Calculated properties

compound	space group	method	result
Sr3Zn4In2	C2/m, monoclinic	r2SCAN meta-GGA	elastic stiffness constant C44 27.6 GPa; elastic stiffness constant C55 17.3 GPa; elastic stiffness constant C66 29.0 GPa; elastic stiffness constant C15 -8.1 GPa; elastic stiffness constant C25 1.5 GPa; elastic stiffness constant C35 -10.0 GPa
scandium(III) telluride	Fddd, orthorhombic	r2SCAN+rVV10	elastic stiffness constant C44 24.6 GPa; elastic stiffness constant C55 31.3 GPa; elastic stiffness constant C66 25.4 GPa
ScMg3Cu4	P4/mmm	r2SCAN meta-GGA	elastic stiffness constant C11 155 GPa; elastic stiffness constant C12 21.2 GPa; elastic stiffness constant C13 63.8 GPa; elastic stiffness constant C33 112 GPa; elastic stiffness constant C44 61.6 GPa; elastic stiffness constant C66 25.5 GPa
Ba2YScO5	Cmc2_1, orthorhombic	r2SCAN meta-GGA	elastic stiffness constant C44 52.2 GPa; elastic stiffness constant C55 29.8 GPa; elastic stiffness constant C66 57.9 GPa
Sr3AgO4	P4/mmm, tetragonal	r2SCAN meta-GGA	elastic stiffness constant C11 160 GPa; elastic stiffness constant C12 67.8 GPa; elastic stiffness constant C13 51.7 GPa; elastic stiffness constant C33 189 GPa; elastic stiffness constant C44 43.1 GPa; elastic stiffness constant C66 62.1 GPa
CaLa3As4	Pm-3m, cubic	r2SCAN+rVV10	elastic stiffness constant C11 138 GPa; elastic stiffness constant C12 28.8 GPa; elastic stiffness constant C44 19.5 GPa
C13H12AgN3S2	P-1, triclinic	r2SCAN+rVV10	elastic stiffness constant C44 3.6 GPa; elastic stiffness constant C55 8.8 GPa; elastic stiffness constant C66 4.6 GPa; elastic stiffness constant C14 -0.2 GPa; elastic stiffness constant C15 6.7 GPa; elastic stiffness constant C16 1.2 GPa
Cr2PdPt6	C2/m, monoclinic	r2SCAN meta-GGA	elastic stiffness constant C46 -2.3 GPa